DFT results

Q: What does r2SCAN give for ReTe2 in P-1?
A: The e-ph coupling parameter for 0.05 excess electrons per atom using the r²SCAN functional is 0.22, the α²F-weighted log-average phonon energy from r2SCAN with 0.05 excess electrons per atom is 15.9 meV, the superconducting critical temperature Tc at an electron doping of 0.05 per atom (anisotropic theory, r2SCAN) is 0.0 K and the Tc at 0.05 e/atom electron doping (r2SCAN) is 0.0 K.

Task: estimate the r2SCAN result for SrCaSi in Pnma.
Answer: r2SCAN-BTE phonon thermal conductivity at 300 K, maximised over all directions 2.57 W/mK

Q: What does r2SCAN give for Ca5Ge2Bi in I4/mcm?
A: The volume is 29 Å³ per atom.

Q: What does HSE06 give for Be2Si2AsP3 in C2?
A: The volume is 17 Å³ per atom.